Simulation summary

scalar-relativistic ωB97M-V predicts that a neutral Ti atom interacting with a neutral Xe atom in vacuum (lowest electronic state found, classical scattering, repulsive part of the potential, vs. center-of-mass energy) (remark: not checked against measurements) has a cross section for momentum transfer at an energy of 100 eV of 5.00 Å², a cross section for momentum transfer at an energy of 300 eV of 2.98 Å², a cross section for momentum transfer at an energy of 1000 eV of 1.50 Å² and a cross section for momentum transfer at an energy of 3000 eV of 0.762 Å².
HSE06-D3//r2SCAN+rVV10 gives H₂ adsorbed on hydroxylated α-Al₂O₃(0001) with 15.3 × 10¹⁴ bridging OH per cm² (adsorbed without dissociation, 0.73/nm²) (remark: not checked against measurements) an adsorption energy (negative if bound) of -0.10 eV.